First-principles data

Calculations on Fe2MnPtB4 [Pm, monoclinic] with PBEsol yield a magnetization M of 0.44 μB per atom.
Calculations on Hg2CrO4 [I4/mmm, tetragonal] with revPBE+U yield a magnetization M of 0.22 μB per atom.
Calculations on Ti2CoCu [P4/mmm, tetragonal] with PBE yield a magnetization M of 0.11 μB per atom.
Calculations on Tl2VCS [P-6m2, hexagonal] with HSEsol yield a magnetization M of 0.20 μB per atom.
With WC, we obtain for FeCoPt [P3m1, trigonal] a magnetization M of 1.53 μB per atom.
With PBE, we obtain for MgFeNi3Al5 [P3m1] a magnetization M of 0.12 μB per atom.
Calculations on hexagonal YFeO3 [P6_3/mmc, hexagonal] (+3% equibiaxial strain in (0001)) with LDA (remark: not the ground state) yield a magnetization M of 0.67 μB per atom.
Calculations on BiFeO2F2 [C2/c] with r2SCAN yield a magnetization M of 0.00 μB per atom.
Calculations on rutile MoO2 [P42/mnm] (at 5 GPa, started as P-421m) with r2SCAN yield a magnetization M of 0.67 μB per atom.
With PBEsol, we obtain for Na2VMoO4 [C2/m, monoclinic] (+1.5% equibiaxial strain in (010)) (remark: doubtful) a magnetization M of 0.10 μB per atom.
As measured, unstrained MnCr2O4 (spinel, Fd-3m) has a saturation moment per atom of 0.171 μB. With PBEsol, we obtain for manganochromite (MnCr2O4) (constrained to the CuCr2O4 lattice) a magnetization M of 0.14 μB per atom.
Calculations on an atomically thin sheet of Fe2SbPSe6 (constrained to the Mn2SbPSe6 lattice) with r2SCAN yield a magnetization M of 0.20 μB per atom.
Calculations on MnCoPt3Ni3 [P-4m2, tetragonal] with r2SCAN yield a magnetization M of 1.17 μB per atom.
Calculations on Mn2OSe [P-4m2, tetragonal] (+1% equibiaxial strain in (001)) with PBEsol yield a magnetization M of 0.00 μB per atom.
With PBE+U, we obtain for Rb2Ni3HfF12 [R-3m] a magnetization M of 0.11 μB per atom.
Calculations on CoNi2Cu [R3m, rhombohedral] (ε_[11-20] = +1.2%, uniaxial) with PBE yield a magnetization M of 0.68 μB per atom.
With PBE, we obtain for Mg2CdCu3O6 [P3m1, trigonal] (remark: doubtful) a magnetization M of 0.25 μB per atom.
Calculations on BaCoSO [Cmcm, orthorhombic] (+2% equibiaxial strain in (100)) with PBE yield a magnetization M of 0.75 μB per atom.
With PBE+D3(BJ), we obtain for CuSnO2 [Imma, orthorhombic] a magnetization M of 0.17 μB per atom.
With rev-vdW-DF2, we obtain for MgGe2TiTe5 [P3m1, trigonal] a magnetization M of 0.03 μB per atom.
With PBEsol, we obtain for FeCoCuPb [F-43m, cubic] a magnetization M of 1.01 μB per atom.
With PBEsol, we obtain for BaVS3 [P6_3/mmc, hexagonal] (sheared by +1.5% between the [0001] and [1-100] axes) a magnetization M of 0.14 μB per atom.
With PBEsol, we obtain for BaFe2P2I2 [Immm] (remark: doubtful: the cells may differ in a second way, such as a distortion that only some of them made, so their differences needn't come from the stated change) a magnetization M of 0.34 μB per atom.
Calculations on FePt2Ni [P4/mmm] with optB86b-vdW yield a magnetization M of 1.16 μB per atom.